Simulation summary

Q: What does DFT (r2SCAN) give for cubic ZrRu2 (space group Fd-3m)?
A: The average QTAIM charge of Zr is 1.59 e and the average QTAIM charge of Ru is -0.80 e.

Task: estimate the r2SCAN+rVV10 result for rhombohedral KOsBr6 (space group R-3m).
Answer: net spin moment 0.00 μB/atom